Crystal	System	Method	Remark	Result
Mo(C6H6)2 adsorbed on the clean W(110) surface	coverage 0.88 × 10¹⁴ cm⁻², molecular state	r2SCAN+rVV10	this method missed its lab check; partly dissociated, with a bond stretched by over 18%	adsorption energy E_ads (negative = exothermic) -4.54 eV
reaction MoH2Cp2* + O* → MoH2(cyclo[CCHCHCHCH])(Cp)* + OH* on Mo(110) precovered with 11.4 O per nm²	1.75 nm² surface supercell	optB88-vdW//rev-vdW-DF2	the same calculation in rev-vdW-DF2 missed its lab check on clean surfaces' barriers; an adsorbate's ring lies on the surface, and has nearly left its metal; the layer rearranges into a lower form than its reference; the layer has a lower arrangement that the search missed; the barrier may be far too high, as the path may not begin at the reactant's lowest pose; the layer rearranges into a higher form than its reference, and a lower one may exist	ETS − EIS, with the reactants adsorbed separately as the initial state 1.76 eV
a-In–Ga–Zn–O with cation ratio In:Ga:Zn = 1:3:6	O atom (of a hydroxyl; neighbours Ga at 1.87 Å (which has 4 O), Zn at 2.00 Å (4 O); H at 1.001 Å; 1.0 Å from the defect) at interstitial H (charge -1; as a hydroxyl; nearest metals Ga at 2.5 Å, Zn at 2.5 Å, In at 3.0 Å, In at 3.0 Å and Ga at 3.0 Å)	HSE06 on r2SCAN geometries	such values missed their lab check; a learned potential made the glass; it may ionize in a larger cell; metals trap two of the electrons, and in HSE06 such forms are almost never as stable as charge +1; the sign means little, as η is near 1	oxygen-17 quadrupolar coupling C_Q 5.15 MHz; electric field gradient asymmetry parameter 0.98
an N vacancy near the interface of Si3N4 on GaN(1-100)	1.3 Å into the amorphous Si3N4 from interface 2, at a site bonded to 3 Si	HSE06	one site in one model; one charge is only metastable; not converged with the cell's size; this method missed its lab check; includes rebonding	ε_vert(-1→0) − E_VBM(GaN) 2.34 eV; E(q = 0, geometry of q = -1) − E(q = 0, relaxed geometry) 1.10 eV; configuration coordinate displacement ΔQ for the 0/-1 transition 3.8 amu^½ Å